DFT results

Crystal & Space group & Case & Functional & Calculated energy gap [eV] & observed \\
\hline
(110) orthorhombic HfAs surface & Cmcm & 10.0 Å slab & HSE06 & 0.00 & - \\
(101) tetragonal Nb3Si2 surface & P4/mbm & 9.3 Å slab & r2SCAN & 0.00 & - \\
ThIrSi3 & I4mm & (100) surface, 6.4 Å film & HSEsol & 0.00 & bulk ThIrSi3 (tI10, I4mm): band gap 0 eV (a metal, no gap) \\
rhombohedral CaIrGaAl & R3m & - & HSE06 & 0.00 & - \\